Calculated properties

crystal & symmetry & method & result \\
\hline
Ni₉SnV₂ & P4/mmm, tetragonal & r2SCAN & field gradient Vzz (V) 0.69 ×10²¹ V/m²; field gradient's asymmetry (V) 0.00; quadrupole coupling size (V) 0.865 MHz; highest NQR line (V) 0.185 MHz; field gradient Vzz (Sn) 1.86 ×10²¹ V/m²; field gradient's asymmetry (Sn) 0.00 \\
Ti2RhC & R-3m & r2SCAN & field gradient Vzz (Ti) -0.01 ×10²¹ V/m²; field gradient Vzz (Rh) 7.85 ×10²¹ V/m²; field gradient's asymmetry (Rh) 0.00; field gradient Vzz (C) 0.17 ×10²¹ V/m²; field gradient's asymmetry (C) 0.00 \\
C6H18Cl4P2W & P21/c & r2SCAN+rVV10 & field gradient Vzz (W) -44.0 ×10²¹ V/m²; field gradient's asymmetry (W) 0.09; field gradient Vzz (P) -7.69 ×10²¹ V/m²; field gradient's asymmetry (P) 0.02 \\
CoSc₃Sn₃ & C2/m, monoclinic & r2SCAN & field gradient Vzz (Co) -1.67 ×10²¹ V/m²; field gradient's asymmetry (Co) 0.89; quadrupole coupling size (Co) 17.0 MHz; highest NQR line (Co) 3.32 MHz \\
CoMn₄Ru & Cmmm, orthorhombic & r2SCAN & field gradient Vzz (Co) -2.31 ×10²¹ V/m²; field gradient's asymmetry (Co) 0.54; quadrupole coupling size (Co) 23.5 MHz; highest NQR line (Co) 4.88 MHz; field gradient Vzz (Ru) 1.67 ×10²¹ V/m²; field gradient's asymmetry (Ru) 0.74 \\
C₆TaTi₅ & C2/m, monoclinic & r2SCAN & field gradient Vzz (Ta) -0.49 ×10²¹ V/m²; field gradient's asymmetry (Ta) 0.13; quadrupole coupling size (Ta) 37.8 MHz; highest NQR line (Ta) 8.08 MHz \\
Al₂IrTa & P4/mmm, tetragonal & r2SCAN & field gradient Vzz (Ta) 19.0 ×10²¹ V/m²; field gradient's asymmetry (Ta) 0.00; quadrupole coupling size (Ta) 1454 MHz; highest NQR line (Ta) 312 MHz; field gradient Vzz (Al) -1.24 ×10²¹ V/m²; field gradient's asymmetry (Al) 0.00 \\
SrCuAuSi2 & I-4m2 & r2SCAN & field gradient Vzz (Sr) 0.49 ×10²¹ V/m²; field gradient's asymmetry (Sr) 0.00; quadrupole coupling size (Sr) 3.58 MHz; highest NQR line (Sr) 0.597 MHz; field gradient Vzz (Cu) -0.51 ×10²¹ V/m²; field gradient's asymmetry (Cu) 0.00 \\
Ag₂F₈InNa & I422, tetragonal & r2SCAN & field gradient Vzz (Na) 0.63 ×10²¹ V/m²; field gradient's asymmetry (Na) 0.00; quadrupole coupling size (Na) 1.58 MHz; highest NQR line (Na) 0.789 MHz; field gradient Vzz (Ag) -13.3 ×10²¹ V/m²; field gradient's asymmetry (Ag) 0.01 \\
LaPt2SnSb & P4/nmm & r2SCAN & field gradient Vzz (Sb) 2.36 ×10²¹ V/m²; field gradient's asymmetry (Sb) 0.00; quadrupole coupling size (Sb) 30.9 MHz; highest NQR line (Sb) 9.28 MHz \\
ErAgSn & P-62m & r2SCAN & field gradient Vzz (Ag) -0.86 ×10²¹ V/m²; field gradient's asymmetry (Ag) 0.08 \\
GaMnPd₅ & P4/mmm, tetragonal & r2SCAN & field gradient Vzz (Mn) -0.24 ×10²¹ V/m²; field gradient's asymmetry (Mn) 0.00; quadrupole coupling size (Mn) 1.90 MHz; highest NQR line (Mn) 0.570 MHz; field gradient Vzz (Ga) -1.57 ×10²¹ V/m²; field gradient's asymmetry (Ga) 0.00 \\
O₇Pd₂Sc₂ & Fd3̄m, cubic & r2SCAN & field gradient Vzz (Sc) -3.32 ×10²¹ V/m²; field gradient's asymmetry (Sc) 0.00; quadrupole coupling size (Sc) 17.7 MHz; highest NQR line (Sc) 3.78 MHz \\
TiNbSi & Pnma & r2SCAN & field gradient Vzz (Ti) 1.47 ×10²¹ V/m²; field gradient's asymmetry (Ti) 0.87; quadrupole coupling size (Ti) 8.80 MHz; highest NQR line (Ti) 1.73 MHz; field gradient Vzz (Nb) 2.06 ×10²¹ V/m²; field gradient's asymmetry (Nb) 0.67 \\
CaFeO₆Pu & P3̄1c, trigonal & r2SCAN+U & field gradient Vzz (O) 4.54 ×10²¹ V/m²; field gradient's asymmetry (O) 0.90; quadrupole coupling size (O) 2.81 MHz; highest NQR line (O) 0.755 MHz \\
Li₂Sb₂Th & P3̄m1, trigonal & r2SCAN+rVV10 & field gradient Vzz (Li) 0.00 ×10²¹ V/m²; field gradient Vzz (Th) 1.23 ×10²¹ V/m²; field gradient's asymmetry (Th) 0.00; quadrupole coupling size (Th) 92.8 MHz; highest NQR line (Th) 27.8 MHz; field gradient Vzz (Sb) 1.17 ×10²¹ V/m² \\